{"formula": "TlFe2S2", "sg": "Cmcm, orthorhombic", "case": "(150)-oriented surface, S termination above TlFe2, from the bulk band edges", "xc": "r2SCAN", "valence band maximum below the vacuum level [eV]": 4.03}